Formula & Case & Functional & Remark & Result \\
\hline
initially bare GaN(10-10), after adsorbing 8.1 F per nm² & 0.99 nm² cell & r²SCAN+rVV10 & a rebuilt layer, which a real surface needn't reach & mean net atomic charge (Bader) before modification, surface Ga that gains 1 added F neighbours 1.62 e; mean net atomic charge (Bader) after modification, surface Ga with 1 added F neighbours 1.74 e; pre-modification average Ga–N back-bond distance (bonds that remain unbroken) at surface Ga sites that bind 1 added F 1.910 angstrom; d$_{bb}$(Ga–N), mean over intact back bonds, after modification, surface Ga bonded to 1 added F 1.915 angstrom \\
chlorine-terminated (100) surface of Si$_{0.5}$Ge$_{0.5}$ in the 2×1 reconstruction, each dimer atom singly capped, following adsorption of 6.5 oxygen atoms per square nanometer & simulation cell with a 1.23 nm² cross-section parallel to the surface & r²SCAN+rVV10 & a rebuilt layer, which a real surface needn't reach; one random arrangement of the alloy & mean net atomic charge (Bader) before modification, surface Si that gains 1 added O neighbours 0.67 e; mean net atomic charge (Bader) after modification, surface Si with 1 added O neighbours 1.69 e \\
O adsorbed on clean Ir(111), coverage 15.7 nm⁻² & simulation cell with a 0.76 nm² cross-section parallel to the surface & r²SCAN+rVV10 & a rebuilt layer, which a real surface needn't reach & average Bader charge before modification on lifted surface Ir bonded to 5 added O -0.07 e; mean Bader charge after the modification, lifted surface Ir bonded to 5 O of the added atoms 1.83 e; mean Ir–Ir back-bond length before modification (intact bonds, lifted surface Ir bonded to 5 added O) 2.711 angstrom; average length of the intact Ir–Ir back bonds after surface modification, for a lifted surface Ir bonded to 5 added O 2.992 angstrom \\
InP(110) + 4.1 N/nm² (adsorbed on the bare surface) & simulation cell with a 1.47 nm² cross-section parallel to the surface & r²SCAN+rVV10 & a rebuilt layer, which a real surface needn't reach & average Bader charge before modification on lifted surface In bonded to 1 added N 0.87 e; mean Bader charge after the modification, lifted surface In bonded to 1 N of the added atoms 0.64 e \\
F adsorbed on clean Ag(111), coverage 10.4 nm⁻² & simulation cell with a 0.86 nm² cross-section parallel to the surface & r²SCAN+rVV10 & a rebuilt layer, which a real surface needn't reach & mean net atomic charge (Bader) before modification, surface Ag that gains 1 added F neighbours 0.00 e; mean net atomic charge (Bader) after modification, surface Ag with 1 added F neighbours 0.21 e; ⟨d(Ag–Ag)⟩ of the intact back bonds before modification for surface Ag bonded to 1 of the added F atoms 2.880 angstrom; final mean length of surviving Ag–Ag back bonds at surface Ag coordinated by 1 added F 2.877 angstrom \\
H adsorbed on clean Ru(10-10), coverage 8.7 nm⁻² & simulation cell with a 0.92 nm² cross-section parallel to the surface & r²SCAN+rVV10 & its electronic state is in doubt; r2SCAN+rVV10's magnetism here may be an artefact & mean net atomic charge (Bader) before modification, surface Ru that gains 2 added H neighbours -0.04 e; mean net atomic charge (Bader) after modification, surface Ru with 2 added H neighbours 0.16 e; ⟨d(Ru–Ru)⟩ of the intact back bonds before modification for surface Ru bonded to 2 of the added H atoms 2.627 angstrom; final mean length of surviving Ru–Ru back bonds at surface Ru coordinated by 2 added H 2.657 angstrom \\
SrO-ended tetragonal SrTiO$_{3}$(001) after HCl adsorption at 14.9 per nm² on the bare surface & simulation cell with a 1.21 nm² cross-section parallel to the surface & r²SCAN+rVV10 & a lower structure may exist; a rebuilt layer, which a real surface needn't reach & mean net atomic charge (Bader) before modification, surface O that gains 2 added H neighbours -1.39 e; mean net atomic charge (Bader) after modification, surface O with 2 added H neighbours -1.28 e; mean length of the intact back bonds to Sr, Ti before the modification (surface O bonded to 2 H of the added atoms) 2.232 Å; mean length of the intact back bonds to Sr, Ti after the modification (surface O bonded to 2 H of the added atoms) 2.438 Å \\
originally adsorbate-free diamond(100) with rows of non-buckled dimers in 2×1 order, with 11.9 Cl nm⁻² added by adsorption & simulation cell with a 1.01 nm² cross-section parallel to the surface & r²SCAN+rVV10 & r2SCAN+rVV10's magnetism here may be an artefact & mean net atomic charge (Bader) before modification, surface C that gains 1 added Cl neighbours -0.04 e; mean net atomic charge (Bader) after modification, surface C with 1 added Cl neighbours 0.14 e; ⟨d(C–C)⟩ of the intact back bonds before modification for surface C bonded to 1 of the added Cl atoms 1.469 angstrom; final mean length of surviving C–C back bonds at surface C coordinated by 1 added Cl 1.571 angstrom \\
initially bare β-Si3N4(10-10), after adsorbing 0.8 HBr per nm² & 1.32 nm² cell & r²SCAN+rVV10 & a rebuilt layer, which a real surface needn't reach & mean net atomic charge (Bader) before modification, surface Si that gains 1 added Br neighbours 3.12 e; mean net atomic charge (Bader) after modification, surface Si with 1 added Br neighbours 3.13 e; pre-modification average Si–N back-bond distance (bonds that remain unbroken) at surface Si sites that bind 1 added Br 1.644 angstrom; d$_{bb}$(Si–N), mean over intact back bonds, after modification, surface Si bonded to 1 added Br 1.720 angstrom \\
initially bare anatase TiO2(001), after replacing 5.5 O per nm² by 2 Br each & 1.28 nm² cell & r²SCAN+rVV10 & a rebuilt layer, which a real surface needn't reach; the starting surface has a lower form & mean net atomic charge (Bader) before modification, surface Ti that gains 1 added Br neighbours 2.32 e; mean net atomic charge (Bader) after modification, surface Ti with 1 added Br neighbours 2.24 e; pre-modification average Ti–O back-bond distance (bonds that remain unbroken) at surface Ti sites that bind 1 added Br 1.958 angstrom; d$_{bb}$(Ti–O), mean over intact back bonds, after modification, surface Ti bonded to 1 added Br 1.908 angstrom \\
I adsorbed on clean Rh(100), coverage 13.9 nm⁻² & simulation cell with a 1.15 nm² cross-section parallel to the surface & r²SCAN+rVV10 & a rebuilt layer, which a real surface needn't reach; its electronic state is in doubt; r2SCAN+rVV10's magnetism here may be an artefact & average Bader charge before modification on lifted surface Rh bonded to 5 added I -0.04 e; mean Bader charge after the modification, lifted surface Rh bonded to 5 I of the added atoms 0.22 e \\
I adsorbed on clean Au(100), coverage 0.7 nm⁻² & simulation cell with a 1.34 nm² cross-section parallel to the surface & r²SCAN+rVV10 & - & mean net atomic charge (Bader) before modification, surface Au that gains 1 added I neighbours -0.04 e; mean net atomic charge (Bader) after modification, surface Au with 1 added I neighbours 0.00 e; ⟨d(Au–Au)⟩ of the intact back bonds before modification for surface Au bonded to 1 of the added I atoms 2.891 angstrom; final mean length of surviving Au–Au back bonds at surface Au coordinated by 1 added I 2.958 angstrom \\